Te2Se (space group R3m, #160), -1.2% (0001) biaxial strain; r²SCAN+D3(BJ) (remark: without LO-TO splitting); highest phonon wavenumber at q = 0 (without LO–TO splitting) 210 cm^-1
AuAgIn4 (space group P4/mmm, #123); r2SCAN (remark: without LO-TO splitting); highest phonon wavenumber at q = 0 (without LO–TO splitting) 147 cm^-1
Nb2Ru (space group P-3m1, #164), at 8 GPa; PBEsol (remark: without LO-TO splitting); highest phonon wavenumber at q = 0 (without LO–TO splitting) 263 cm^-1
Ir3Pb2Al (space group P4/mmm); r2SCAN (remark: without LO-TO splitting); highest phonon wavenumber at q = 0 (without LO–TO splitting) 328 cm^-1